DFT results

Crystal  Symmetry  Functional  Calculated band gap [eV]
V4Al  Immm, orthorhombic  r²SCAN  0.00
BeSiN2  P2/m, monoclinic  PBE  3.37
BeSiF6  R-3, rhombohedral  HSE06  10.92
HgCdSe2  I-42d  HSE06  0.67